We ran r²SCAN on the $\mathrm{Ge_{Zr}}$-$\mathrm{Sc_{Zr}}$ associate in monoclinic ZrO$_{2}$ in #14 (charge state -1) (remark: such values missed their lab check) and found that its initial-state O 1s BE shift vs. pristine bulk (one atom, 4.1 Å from defect center) is -0.33 eV.
We ran rev-vdW-DF2//r²SCAN+rVV10 on the reaction O-Co(acac)2* + H2O → O-Co(OH)(acac)* + Hacac (co-reactant's ligand exchange; following O-H* + Co(acac)3 → O-Co(acac)2* + Hacac; the grafted Co is bonded to one O and one OH of the surface) on α-cristobalite SiO$_{2}$(101) with 4.9 single Si-OH groups per nm² (A = 1.63 nm² per surface cell) (remark: r2SCAN+rVV10 missed its lab check on barriers; a lower path may exist; a spin crossing wasn't calculated; a structure isn't fully relaxed) and found that its transition-state energy relative to the separated reactants is 0.14 eV.
We ran LAK with a full core hole on r²SCAN geometries on an O atom (neighbours In at 2.01 Å (which has 5 O), In at 2.08 Å (6 O); 3.85 Å from the defect) at an O vacancy (charge +2; the missing O was bonded to 2 In and 1 Ga; nearest metals Ga at 1.3 Å, In at 2.4 Å, In at 2.5 Å, Zn at 2.9 Å and In at 3.3 Å) in amorphous multicomponent oxide with In, Ga and Zn cations in a mole ratio of 10:1:1 (1 eV broadening, energies calibrated against the measured ZnO peak) (remark: not checked against measurements; a learned potential made the glass; includes a lasting rearrangement of the glass) and found that its O K-edge XAS peak cross-section (1st of 5 peaks) is 1.01 Mb, its oxygen K-edge photoabsorption cross section at peak 2 of 5 is 0.67 Mb, its O K-edge XANES intensity at the top of peak 3 of 5 (as a cross section) is 0.46 Mb, its cross section at the 4th of 5 maxima in the O K-edge XANES is 0.40 Mb and its cross section at the 5th of 5 maxima in the O K-edge XANES is 0.55 Mb.
We ran PBEsol ΔSCF on HSE06 geometries on a Hf atom (bonded to 6 O at 1.96 to 2.82 Å and 1 H at 1.98 Å; bonded to the added H; 1.3 Å into the orthorhombic Hf0.5Zr0.5O2 from the interface) at an O vacancy with added H (charge +1; 0.4 Å into the orthorhombic Hf0.5Zr0.5O2 from the interface) in a stack of orthorhombic Hf0.5Zr0.5O2(100) on amorphous SiO2 (remark: atoms' shifts narrowly missed their lab check; one small model of the interface; the alloy is an ordered stand-in; includes a wider rearrangement of the stack; the frozen core made Hf's shifts 21% too large in test molecules) and found that its ΔE$_{B}$(Hf 4f) relative to the same atom in the defect-free system is 0.05 eV, its initial-state contribution to the Hf 4f core-level shift relative to the same atom without the defect is 0.16 eV and its Hf 4f chemical shift due to final-state effects, relative to the same atom in the defect-free system is -0.11 eV.
When an ordered monolayer of the carboxylic acid C7HF5O2 (R-COOH → RCOO* + ½ H2, R = pentafluorophenyl) on bare Ta(110) surface is calculated with r²SCAN+rVV10 on rev-vdW-DF2 geometries (remark: this kind of calculation missed its lab check; at one density or more, a carboxylate has bent over, and binds through its carbon too), the surface density that minimises the energy per adsorbed molecule (3.26, 3.72 and 4.35 compared) is 3.26 molecules/nm².
We ran r²SCAN+rVV10 on a single Al adatom on monolayer WSe2 under 3% of biaxial tension (remark: may depend on the cell and k-mesh) and found that its distance to the closest Se atom at the transition state for the easiest surface hop is 2.69 Å, its z$_{TS}$ − z$_{top}$(clean) for the lowest-barrier hop is 2.00 Å, its QTAIM (Bader) charge at the saddle point of the lowest-barrier hop is 0.84 e and its absolute Hirshfeld spin moment of the adatom at the saddle point of the easiest hop is 0.02 Bohr magnetons.
We ran PBEsol on r²SCAN geometries on an extra Cu atom in amorphous Ti37Al27C36 (relaxed from the largest voids, mean over sites) (remark: not checked against measurements; a learned potential made the glass; an estimate, as the glass settled further at some sites) and found that its E$_{sol}$ (ref. bulk Cu) is -0.14 eV.
When a Ga atom (bonded to 4 O; 3.88 Å from the defect) at interstitial H (charge -1; as H on metal; nearest metals Ga at 1.5 Å, Ga at 2.6 Å, Ga at 2.7 Å, In at 2.8 Å and Ga at 3.1 Å) in a-InGaO (In:Ga = 1:5) is calculated with r²SCAN (remark: not checked against measurements; a learned potential made the glass; usually not the lowest form at this charge; includes a lasting rearrangement of the glass; without the cell's charged background, about 0.2 eV higher per unit of positive charge; with the core hole its sign may differ), the initial-state ΔBE(Ga 1s) vs. the Ga mean in the defect-free film is 0.00 eV and the change in the atom's initial-state Ga 1s binding energy on introducing the defect is 0.23 eV.
We ran rev-vdW-DF2 on the band of the bend of OH bonded to two Al (mixed with the bend of CH bonded to two C; the 4th highest in wavenumber of 4 such; one mode per cell) at the reacting site after the step O-H* + Hf(MeCp)2Me(OMe) → O-Hf(MeCp)2(OMe)* + CH4 on hydroxylated α-Al$_{2}$O$_{3}$(0001) (15.3 bridging OH/nm²) (in-plane cell area of 1.4 nm²) (remark: not checked against measurements; the product may have lower forms; less sure, as it couples to atoms that were held) and found that its out-of-plane IR intensity per cell is 1.8 km/mol.
When an unsupported ultrathin film of rutile-phase TiO$_{2}$ (P42/mnm) consisting of 6 cation planes parallel to (110) (2×1 cell, bare, doped with 2 N for O and 1 O vacancy per 38 Å² cell, dopants in the middle layers) is calculated with r²SCAN on r²SCAN+rVV10 geometries (remark: not checked against measurements), the N solution energy E$_{sol}$ (NH$_{3}$ as source, H$_{2}$O as by-product) is 2.909 eV per N and the absolute difference in vacuum-level step between the doped and undoped films is 0.20 eV.
We ran GGA-PBEsol on the band of the O-H stretch of hydrogen-bonded OH bonded to Hf and In (one mode per cell) at the reacting site after the step O-H* + InMe3 → O-InMe2* + CH4 on hydroxylated monoclinic HfO$_{2}$($\bar{1}$11) with terminal and bridging OH densities of 2.3 and 2.3 nm⁻² respectively (in-plane cell area of 1.3 nm²) (remark: another conformer than in r2SCAN+rVV10; the product may have lower forms) and found that its average length of the stretching bonds is 0.980 Å.
When the reaction Ir(C2H4)(Cp)* → Ir(C2H4)* + (Cp)* on Ir(100) is calculated with harmonic transition-state theory on rev-vdW-DF2 (remark: this method missed its lab check on barriers), the common logarithm of the rate constant of the back reaction in s⁻¹ per site, at 300 °C and unit coverages is -0.2.
When (Y, W) co-doped anatase TiO$_{2}$ (2 Y_Ti + 1 W_Ti in 16 f.u.) (lowest-energy config. found, stress σ = 0, s.g. P1, ideal anatase axes a ≤ b) is calculated with r²SCAN+rVV10 (remark: not checked against measurements), the a-axis lattice constant is 3.774 Å, the unit-cell dimension b is 3.845 Å, the unit-cell edge length c is 10.028 Å, the volume per f.u. is 36.37 Å^3 and the maximum lattice angle deviation from 90° is 0.2 deg.
When a C atom (bonded to 3 H and C; one of 3 alike) of intact adsorbed AlEt3 on F-terminated Si(100)-(2×1) (one F per dimer atom) (surface coverage 0.85 nm⁻²) is calculated with r²SCAN on r²SCAN+rVV10 geometries (remark: at best metastable, as a reacted form is lower), the C Bader charge (ground state) is -0.03 e, the q$_{Bader}$(C) with the core hole (hole charge included) is -1.10 e, the adsorbate Bader electron gain in the core-hole state (overstates charge transfer) is 0.08 and the peak-to-peak variation of the initial-state carbon 1s shift among like atoms is 0.23 eV.
We ran LC-ωPBE-D3(BJ)/SMD//B3LYP-D4 on the aqueous oxidation of the Si-Si bond of SiH(SiH3)2-SiH3 (a cluster model of silicon) by H2O2 (4 further explicit waters, etchant at 1 mol/L, multistep oxidation) (remark: this method missed its lab check; the change with temperature is unreliable) and found that its log10 of the Eyring rate constant per bond (s⁻¹) at 80 °C and 1 M etchant is -12.0.
We ran r²SCAN on an In atom (bonded to 5 O; to 6 O without the defect; 2.65 Å from the defect) at an O vacancy with two H 4.3 Å away (charge 0; as two H on metals; the missing O was bonded to 4 In; the metals nearest to the vacant site are In at 2.2 Å, In at 2.7 Å, In at 2.7 Å, In at 2.9 Å and Zn at 3.0 Å) in a-InZnO (In:Zn = 1:2) (remark: such values missed their lab check, which had only other elements; a learned potential made the glass; includes a lasting rearrangement of the glass) and found that its nuclear quadrupole interaction constant C_Q(¹¹⁵In) is 343 MHz and its η$_{Q}$ is 0.25.
When the point defect $\mathrm{I_{Se}}$ in zinc-blende ZnSe is calculated with HSE06 + a hydrogenic model with r²SCAN's band mass (remark: the host's gap may be too narrow; this method missed its lab check), the transition level ε(0/+) measured from the VBM is 2.40 eV and the transition level ε(0/+) measured down from the CBM is 0.02 eV.
When an O atom (bonded to 3 In; 3.60 Å from the defect) at interstitial H (charge +1; as a hydroxyl; nearest metals Ga at 2.4 Å, In at 2.6 Å, In at 2.7 Å, In at 2.8 Å and In at 3.1 Å) in amorphous In-Ga oxide (In:Ga = 3:1) is calculated with r²SCAN (remark: not checked against measurements; a learned potential made the glass; without the cell's charged background, about 0.2 eV higher per unit of positive charge; with the core hole its sign may differ), the initial-state ΔBE(O 1s) vs. the O mean in the defect-free film is -0.64 eV and the change in the atom's initial-state O 1s binding energy on introducing the defect is 0.04 eV.
When the point defect $\mathrm{F_{O}}$ in bixbyite La$_{2}$O$_{3}$ (optimal growth conditions for doping, F at -6.34 eV and O at -6.12 eV on a chemical-potential scale where the pure elements are 0) is calculated with r²SCAN with HSE06 band edges (remark: not checked against measurements), the energy of formation for net charge +1 with the electron chemical potential at the VBM is -3.82 eV and the defect formation enthalpy with the Fermi energy at midgap is -1.35 eV.
When substitutional Mn on the Ge site at the 30° Shockley partial dislocation in Ge in #227 (Burgers vector 1/6⟨112⟩, line along ⟨110⟩, glide plane (111), core structure: glide set, with its core atoms paired along the line, one defect per 16.1 Å of line) is calculated with HSE06 on r²SCAN geometries (remark: the same calculation in r2SCAN missed its lab check in Si; an electronic state is unsure), the binding energy to the dislocation (positive = attractive) for a mid-gap Fermi level, charge state -1 at the core and -2 in the bulk is 0.96 eV and the dislocation binding energy of the defect with charge -1, positive if attractive is 1.02 eV.
When (La, Mo):ZrO$_{2}$, antipolar orthorhombic Pbca, La/(all cations) = 12.5%, Mo/(all cations) = 6.25% (fully relaxed, single Zr$_{26}$La$_{4}$Mo$_{2}$O$_{64}$ SQS) is calculated with r²SCAN (remark: not checked against measurements), the shortest cell edge in the pseudocubic setting is 5.134 Å, the middle pseudocubic lattice parameter is 5.171 Å and the longest pseudocubic lattice parameter is 5.331 Å.
When the reaction NH3* → NH2* + H* on Mo(110) precovered with 1.7 acac per nm² (1.75 nm² cell, acac: acetylacetonate) is calculated with harmonic transition-state theory on rev-vdW-DF2 (remark: this method missed its lab check on clean surfaces' barriers; the search may have missed a lower arrangement of the layer; any barrier to entering the layer is left out), the log10 of the unblocked reaction probability per gas-surface encounter at 300 °C (no blocking by the layer) is -0.6.
When the 13 non-hydroxyl O atoms (those within 4 Å of the defect) at interstitial H (charge +1; as a hydroxyl; nearest metals Zn at 2.4 Å, In at 2.6 Å, In at 2.7 Å, Zn at 2.9 Å and Zn at 3.0 Å) in amorphous In-Ga-Zn oxide (In:Ga:Zn = 1:1:2) is calculated with r²SCAN (remark: not checked against measurements; a learned potential made the glass; without the cell's charged background, about 0.2 eV higher per unit of positive charge), the site-averaged initial-state O 1s CLBE shift relative to the same sites without the defect is 0.14 eV.
When Al dissolved in Rh1 Si1 in #62 (rich limits from the elemental reference phases or the onset of spontaneous vacancy formation, neglecting secondary compound phases) is calculated with optB86b-vdW on r²SCAN geometries (remark: not checked against measurements), the equilibrium interstitial diffusion activation energy Q in the Rh-rich limit, measured from its lowest-energy site is 3.61 eV and the equilibrium interstitial diffusion activation energy Q in the Si-rich limit, measured from its lowest-energy site is 2.15 eV.